First-principles data

| formula | space group | theory | SOC-induced valence-band spin splitting [meV] | linear spin-splitting coefficient for holes [eV Å] | conduction-band spin splitting Δ<sub>c</sub> [meV] | linear spin-splitting coefficient of the conduction band [eV Å] |
|---|---|---|---|---|---|---|
| ScGa<sub>2</sub>AlO<sub>6</sub> | C2/c | r2SCAN+SOC | 0.00 | 0.00 | 0.00 | 0.00 |